First-principles data

[PET-OMat-S+D3(BJ) (machine-learned potential)] TiSiO₄ [F-43m, no. 216], Bi incorporated on the Si sublattice (Bi_Si), 1-in-4 replacement: substitution energy = 6.6 eV
[r²SCAN+D3(BJ)-ATM] HfTa₃C₄ [Pm-3m, no. 221], B incorporated on the C sublattice (B_C) (next to 2 Hf and 4 Ta), 1-in-16 replacement (remark: doubtful): substitution energy = 0.3 eV
[SevenNet-l3i5+D3(BJ) (machine-learned potential)] Sn₃SiO₈ [Cmmm, no. 65], N incorporated on the O sublattice (N_O) (next to 1 Si and 2 Sn), 1-in-16 replacement: substitution energy = 4.6 eV
[SevenNet-0 (machine-learned potential)] Pt3PdGeSi3 [Pm], As substituting for Si (next to 1 Pd, 5 Pt and 2 Si), 1 in 12: substitution energy = 0.5 eV
[GGA-PBEsol] ZrTiGe₂Si₂ [C2, no. 5], As incorporated on the Si sublattice (As_Si) (14-fold site), 1-in-12 replacement: substitution energy = -0.3 eV
[PET-OMAD-S (machine-learned potential)] GeSiC₂ [R3m, no. 160], Ga incorporated on the Si sublattice (Ga_Si), 1-in-7 replacement: substitution energy = 0.8 eV
[r²SCAN] Mg2GeSiO6 [R3], Ga substituting for Si, 1 in 4 (remark: doubtful): substitution energy = 5.1 eV
[SevenNet-l3i5 (machine-learned potential)] SnGe₂C₃ [Cc, no. 9], N incorporated on the C sublattice (N_C) (site 2 of 3), 1-in-18 replacement: substitution energy = -1.2 eV
[r²SCAN] HfZrN₂ [P4/mmm, no. 123], F incorporated on the N sublattice (F_N) (next to 2 Hf and 4 Zr), +1% biaxial strain in the (001) plane, 1/16 doping (remark: doubtful: it includes the strain energy of another functional's geometry): substitution energy = 0.6 eV
[GGA-PBEsol] Hg₄STe₃ [I-42m, no. 121], I incorporated on the S sublattice (I_S), 1-in-4 replacement (remark: doubtful): substitution energy = -0.1 eV
[GGA-PBE] CaZn₂Sb₂ [P-3m1, no. 164], Sr incorporated on the Ca sublattice (Sr_Ca), 1-in-6 replacement: substitution energy = -0.1 eV
[PET-OMat-S+D3(BJ) (machine-learned potential)] thortveitite (Sc₂Si₂O₇), Sb incorporated on the Si sublattice (Sb_Si), 1-in-6 replacement: substitution energy = 6.7 eV